compound	case	functional	remark	excess normal force per unit width per face along the 5.06 Å cell edge (positive in tension) [N/m]	surface excess stress per side of the slab, at right angles to the 5.06 Å cell axis (negative if compressive) [N/m]	absolute excess shear stress per surface along the 5.06 Å lattice vector [N/m]
T-phase (P42/nmc) Hf0.5Zr0.5O2 (001) film with 6 layers of metal ions and vacuum on both sides	indexed using lattice parameters 3.6, 3.6 and 5.2 Å, alternating planes of hafnium and zirconium, uptake of 1 H2O per 26 Å² cell on each face	r²SCAN+rVV10	not checked against measurements; the film left that phase as it relaxed, and what it became depends on the search	-0.40	0.61	1.78
unsupported (101) nanosheet comprising 8 cationic layers of orthorhombic Pca21-ZrO2	polarization along c, NH substituted for O on both surfaces, 1 per surface per 37 Å² cell	r²SCAN+rVV10	not checked against measurements; includes the effect of the field from its faces' net charge; it may have no barrier to the lower form; only metastable	-3.31	1.64	0.10